First-principles data

α-cristobalite SiO₂(101) surface with 4.9 single silanol groups per nm², surface O atom (bonded to Si, and to Hf of the adsorbate; 0.4 Å below the adsorbate-free surface's top heavy atom) beside the adsorbed product of the step O-H* + Hf(NEtMe)4 → O-Hf(NEtMe)3* + HNEtMe, at a coverage of 0.61/nm² by r2SCAN on r2SCAN+rVV10 geometries (remark: the product may have lower forms) => Bader charge of O (ground state) -1.49 e, Bader charge of O (with the core hole, counting its charge) -0.84 e
pristine monoclinic ZrO₂(-111), surface O atom (bonded to 3 Zr, and to Hf of the adsorbate; 0.5 Å below the adsorbate-free surface's top heavy atom) beside the adsorbed product of the step Hf(NEtMe)4 → Hf(NEtMe)3* + NEtMe*, at a coverage of 0.75/nm² by r2SCAN on r2SCAN+rVV10 geometries (remark: the product may have lower forms) => Bader charge of O (ground state) -1.37 e, Bader charge of O (with the core hole, counting its charge) -0.84 e
monoclinic HfO₂, tantalum interstitial (Taᵢ), charge -1, atom: O with 3 Hf at 2.10 to 2.18 Å and 1 Ta at 2.20 Å, 2.2 Å from the defect by r2SCAN => Bader charge of O (ground state) -1.32 e, change in the Bader charge of O (from the perfect crystal) -0.03 e
bare alpha-Al₂O₃ (0001), surface O atom (bonded to 3 Al, and to Zr of the adsorbate; 0.1 Å below the adsorbate-free surface's top heavy atom; O-Al 1.79 to 2.00 Å, O-adsorbate Zr 2.31 Å) beside intact adsorbed ZrCl4, at a coverage of 0.73/nm² by r2SCAN on r2SCAN+rVV10 geometries => Bader charge of O (ground state) -1.61 e, Bader charge of O (with the core hole, counting its charge) -0.94 e
NH₂/NH-terminated β-Si₃N₄(0001) with 6.0 NH₂ nm⁻² and 6.0 NH nm⁻², O atom (in C5MoO5; bonded to C; 5.4 Å above the adsorbate-free surface's top heavy atom) of the adsorbed product of the step Mo(CO)6 → Mo(CO)5* + CO, at a coverage of 0.67/nm² by r2SCAN on r2SCAN+rVV10 geometries (remark: the product may have lower forms) => Bader charge of O (ground state) -1.16 e, Bader charge of O (with the core hole, counting its charge) -0.68 e, adsorbate's gain of Bader electrons with the core hole (which overstates the charge transfer) 0.12
OH- and H-passivated Si(100)-2×1 (one of each per dimer, OH lining one side of the row and H the other), surface O atom (bonded to Si, and to Mo of the adsorbate; level with the adsorbate-free surface's top heavy atom) beside the adsorbed product of the step O-H* + MoO2Cl2 → O-MoO2Cl* + HCl, at a coverage of 0.85/nm² by r2SCAN on r2SCAN+rVV10 geometries (remark: the product may have lower forms) => Bader charge of O (ground state) -1.33 e, Bader charge of O (with the core hole, counting its charge) -0.82 e
MgO in Fm-3m, N on O's site next to interstitial H, charge 0, atom: O with 6 Mg at 2.02 to 2.12 Å, 3.7 Å from the defect by r2SCAN => Bader charge of O (ground state) -1.67 e, change in the Bader charge of O (from the perfect crystal) 0.00 e
pristine surface of amorphous InGaZnO₄, surface O atom (bonded to 2 Ga, and to Si of the adsorbate; 0.2 Å below the adsorbate-free surface's top heavy atom) beside intact adsorbed Si(OEt)4, at a coverage of 0.86/nm² by r2SCAN on r2SCAN+rVV10 geometries (remark: one small patch, and a learned potential made the glass; at best metastable, as a reacted form is lower) => Bader charge of O (ground state) -1.44 e, Bader charge of O (with the core hole, counting its charge) -0.85 e
hydroxylated wz-ZnO(0001) (5.6 μ-OH nm⁻²), surface O atom (bonded to H and 2 Zn; accepting an H bond from O; 0.2 Å above the adsorbate-free surface's top heavy atom) beside the adsorbed product of the step O-H* + InMe3 → O-InMe2* + CH4, at a coverage of 0.92/nm² by r2SCAN on r2SCAN+rVV10 geometries (remark: the slab has an unscreened polarization field; the product may have lower forms) => Bader charge of O (ground state) -1.30 e, Bader charge of O (with the core hole, counting its charge) -0.81 e
HfZrO₄ in No. 7, hydrogen interstitial complexed with interstitial oxygen (Hᵢ–Oᵢ), polar o-phase, (001) planes stacked Hf/Zr/Hf/Zr, q = +1, O site with 2 × d(Zr–O) of 2.04–2.16 Å and 1 × d(Hf–O) of 2.13 Å by r2SCAN => Bader charge of O (one atom 2.8 Å from the defect's centre) -1.31 e, Bader charge of Hf (one atom 2.8 Å from the defect's centre) 2.65 e, Bader charge of O (one atom 2.9 Å from the defect's centre) -0.69 e, Bader charge of O (one atom 3.0 Å from the defect's centre) -1.33 e, Bader charge of Zr (one atom 3.1 Å from the defect's centre) 2.66 e, Bader charge of O (one atom 3.2 Å from the defect's centre) -1.34 e
rutile SnO2 in P42/mnm, Al on Sn's site next to F on O's site, charge 0, atom: O with 1 Al at 1.93 Å and 2 Sn at 2.06 to 2.07 Å, 1.9 Å from the defect by r2SCAN => Bader charge of O (ground state) -1.37 e, change in the Bader charge of O (from the perfect crystal) -0.08 e
clean CoSi₂(111) with the surface stacking sequence Si/Co/Si, O atom (in C2CoNO3; bonded to N) of reacted Co(CO)3(NO) (split into C2CoNO3 (on Co and Si) and CO (on Co)), at a coverage of 0.91/nm² by r2SCAN on r2SCAN+rVV10 geometries (remark: other products may be lower) => Bader charge of O (ground state) -0.46 e, Bader charge of O (with the core hole, counting its charge) -0.46 e, adsorbate's gain of Bader electrons with the core hole (which overstates the charge transfer) 0.89